DFT results

With LDA, we obtain for substitutional Sn on the In site (site 1 of 5) in trigonal In5AlN6 (P3m1, no. 156) (1 of 15 replaced) (remark: doubtful: it includes the strain energy of another functional's geometry) an energy of substitution of 0.35 eV.
With rSCAN, we obtain for Cd substituting for In in Sc2InN3 (P-3m1) (1 in 6) (remark: doubtful: it includes the strain energy of another functional's geometry) an energy of substitution of 1.74 eV.
With SevenNet-l3i5 (machine-learned potential), we obtain for As substituting for S (next to 3 Ta) in TaMoS2Se2 (P3m1) (1 in 8) (remark: doubtful: it includes the strain energy of another functional's geometry) an energy of substitution of 1.47 eV.
Calculations on substitutional Si on the N site (next to 4 Sc and 2 Y) in orthorhombic Y2Sc3N5 (Immm, no. 71) (1 of 15 replaced) with LDA (remark: doubtful: it includes the strain energy of another functional's geometry) yield an energy of substitution of 6.78 eV.
Calculations on substitutional N on the C site in tetragonal ordered Si1.5Ge0.5C (I-4m2, no. 119) (1 of 10 replaced) with PBE yield an energy of substitution of 0.06 eV.
With PET-OMat-S (machine-learned potential), we obtain for substitutional Sn on the Al site (site 2 of 5) in monoclinic CuAl7 (P2/m, no. 10) (1 of 28 replaced) an energy of substitution of 0.80 eV.
Calculations on P substituting for S (site 2 of 3) in ZrTiS3Se (P3m1) (1 in 12) with LDA yield an energy of substitution of 2.32 eV.
With MACE-MPA-0 (machine-learned potential), we obtain for V substituting for Ti in TiNb2N3 (P21/m) (1 in 4) an energy of substitution of 1.91 eV.
With r2SCAN+rVV10, we obtain for substitutional S on the Cl site in tetragonal ordered CsCl0.5Br0.5 (P4/mmm, no. 123) (1 of 8 replaced) (remark: doubtful: it includes the strain energy of another functional's geometry) an energy of substitution of 3.56 eV.
With rev-vdW-DF2, we obtain for substitutional Nb on the Mo site (site 2 of 2) in trigonal ordered W0.25Mo0.75N (P-3m1, no. 164) (1 of 12 replaced) (remark: doubtful: it includes the strain energy of another functional's geometry) an energy of substitution of -1.42 eV.
Calculations on substitutional O on the N site in rhombohedral Ti2CN (R-3m, no. 166) (1 of 7 replaced) with r2SCAN yield an energy of substitution of -1.96 eV.
With r2SCAN, we obtain for substitutional Nb on the Sn site (site 2 of 3) in trigonal Sn3S2Se4 (P3m1, no. 156) (1 of 12 replaced) (remark: doubtful: it includes the strain energy of another functional's geometry) an energy of substitution of -1.49 eV.